DFT results

- Al2AsP (I-42d, no. 122): r²SCAN refractive index n⊥ for polarisation normal to c 2.796, refractive index for polarisation parallel to the c-axis 2.795
- CaAlSiN3 (P2_1, no. 4): r²SCAN refractive index na (E ∥ a) 2.080, index of refraction for b-polarized light 2.098, refractive index n for polarisation along θ = 1° from z, φ = 180° from x 2.125
- ScAl3N4 (Cm): r²SCAN refractive index n for polarisation along θ = 47° from z, φ = 180° from x 2.178, index of refraction for b-polarized light 2.192, refractive index n for polarisation along θ = 43° from z, φ = 0° from x 2.230
- monoclinic Cu2SiS3: r²SCAN refractive index n for polarisation along θ = 77° from z, φ = 0° from x 2.774, index of refraction for b-polarized light 2.807